We ran PBE on gallium incorporated on the zinc sublattice in C15 MgZn$_2$ (substituted fraction x = 1/16) (remark: doubtful: the k-mesh, or the interpolation on it, may be too coarse) and found that its density of states within about 0.4 eV of the Fermi energy is 0.309 states/eV per atom.
When tetragonal Hf$_2$Ni$_2$Sn in P4/mbm, #127 is calculated with PBE, the density of states within about 0.4 eV of the Fermi energy is 0.473 states/eV per atom.
We ran PBE on gold incorporated on the nickel sublattice in C1b MnNiSb (substituted fraction x = 1/8) and found that its density of states within about 0.4 eV of the Fermi energy is 0.293 states/eV per atom, its spin polarization around the Fermi energy is 60.44 %, its total magnetic moment per cell is 32.99 Bohr magnetons and its largest local spin magnetic moment μ$_{spin}$ is 3.792 Bohr magnetons.
We ran r2SCAN on the neutral zirconium vacancy in tetragonal HfN$_3$Zr$_2$ in I4/mmm, #139 (30-atom host supercell) and found that its density of states within about 0.4 eV of the Fermi energy is 0.235 states/eV per atom.